Crystal; Space group; Case; Functional; Remark; Net moment [μB/atom]; experiment
Fe6TeSe5; R3; -; LDA; -; 0.00; -
VSnSe4; P-3m1; +1.5% uniaxial strain along [11-20]; PBE+D3(BJ); -; 0.19; -
BiFeSr2O6; P4/mmm; cell parameters taken from Sr2FeNbO6; LAK; -; 0.47; -
Sr2NiMoO6; Fm-3m; +1.5% shear strain between [001] and [110]; PBEsol; doubtful; 0.20; -
MnZnTe2; Pmmm; cell parameters taken from CdMnTe2; LAK; -; 0.00; -
Ti2VWMn4; R-3m; -; r²SCAN; doubtful; 0.08; -
Ni4Fe3Mn; I4/mmm; under uniaxial strain of +1.5% in the [001] direction; PBE; -; 1.63; -
hcp Co; -; -; PBE; -; 1.59; saturation moment per atom 1.72 μB (from saturation magnetisation)